Calculated properties

Q: What does HSE06 ΔSCF on r²SCAN geometries give for an O atom (neighbours Ga at 1.85 Å (which has 4 O), Ga at 1.87 Å (4 O), Zn at 2.02 Å (4 O)) in amorphous InGaZnO4 of low density (5.53 g/cm³) (defect-free, quenched sample 2) (remark: not checked against measurements; a learned potential made the glass)?
A: The XPS chemical shift ΔEb of the O 1s level relative to its mean in the defect-free film is 0.40 eV.